Calculated properties

Calculations on ZrTiAs (I4/mmm) with MACE-MPA-0 (machine-learned potential) yield a volume of 17.6 Å³ per atom. With hybrid DFT (HSE06), we obtain for SmRuGe (P4/nmm) a density of states within about 0.2 eV of the Fermi level of 0.313 states/eV per atom, a spin polarisation near the Fermi level of 73.83 % and a largest spin moment on one atom of 5.807 μB. Calculations on the (010) surface of Mg2Zn2Se3Te (Cm) (4.2 Å thick film) with DFT (LDA) yield an ionization energy of 6.19 eV. With MACE-MPA-0 (machine-learned potential), we obtain for Fe2CuAl3 (P4/mmm) a bulk modulus of 147 GPa. With PBEsol+D3(BJ), we obtain for CaMg2Al2N4 (Cm) (remark: doubtful: it includes the strain energy of another functional's geometry) a formation energy of -1.29 eV per atom. With DFT (PBEsol), we obtain for the (0001) surface of Ca2RuZn6 (P-3m1) (11.6 Å film) a density of states within about 0.2 eV of the Fermi level of 0.502 states/eV per atom. Calculations on a lead atom occupying an yttrium lattice site in YSc4AlN6 (P2/m) (on 1 of 4 sublattice sites) with hybrid DFT (HSE06) yield a computed widest gap near the Fermi level of 1.368 eV and a computed gap between filled and empty levels of 0.000 eV. With r²SCAN+SOC, we obtain for the (110) surface of TiFeCoGa (F-43m) (4.1 Å thick film) (remark: doubtful) a computed band gap of 0.00 eV.